{"formula": "zinc-blende GaP", "sg": "F-43m", "case": "Ga on P's site, net spin 3 μB at charge +1 and 2 μB at charge 0", "xc": "DD-r²SCAN", "remark": "the spin is unsure; such barriers missed their lab check, and real ones can be far lower", "Marcus electron-capture barrier, q = +1 [eV]": 2.28, "classical thermal barrier for hole capture from the 1D configuration-coordinate model, starting charge state 0 [eV]": 0.04, "Marcus-theory energy barrier to hole capture, initial charge 0 [eV]": 0.02}